{"formula": "tetragonal Pd2AgCu3", "sg": "I4/mmm, no. 139", "xc": "BEEF-vdW", "near-Fermi-level density of states (DOS, window half-width ≈ 0.4 eV) [states/eV per atom]": 0.290}
{"formula": "monoclinic YS2", "sg": "C2/m, no. 12", "xc": "DFT (PBEsol)", "remark": "without LO-TO splitting", "top zone-centre optical mode [1/cm]": 501}
{"formula": "orthorhombic Nb6V5Ni", "sg": "Immm, no. 71", "xc": "SevenNet-0 (machine-learned potential)", "bulk modulus [GPa]": 192}
{"formula": "tetragonal CoAg2AuIn2", "sg": "P-4m2, no. 115", "case": "constrained to the CoPd2AuIn2 lattice", "xc": "DFT (r2SCAN)", "calculated band gap Eg [eV]": 0.00}
{"formula": "Rh8Al5Ga3", "sg": "P1", "case": "P1 order with 58% unlike pairs", "xc": "PET-OMAD-S+D3(BJ) (machine-learned potential)", "cell volume per atom [Å³ per atom]": 13.2}
{"formula": "Sb4SeTe5", "sg": "Imm2", "case": "at 3 GPa", "xc": "DFT (LDA)", "near-Fermi-level density of states (DOS, window half-width ≈ 0.2 eV) [states/eV per atom]": 0.622}
{"formula": "tetragonal Nb2MoAl", "sg": "P4/mmm, no. 123", "xc": "DFT (PBEsol)", "near-Fermi-level density of states (DOS, window half-width ≈ 0.4 eV) [states/eV per atom]": 0.749, "energy relative to the ordered Fm-3m structure [meV/atom]": -78.26}
{"formula": "monoclinic PbCuF4", "sg": "C2/m, no. 12", "xc": "DFT (PBEsol)", "VRH shear modulus G [GPa]": 20.21, "Young's modulus E in the Hill approximation [GPa]": 53.13, "highest spin moment of any atom [μB]": 0.674, "Poisson's ratio νH in the Hill approximation": 0.314, "vL (polycrystal) [km/s]": 3.436, "aggregate shear-wave velocity VS [km/s]": 1.788}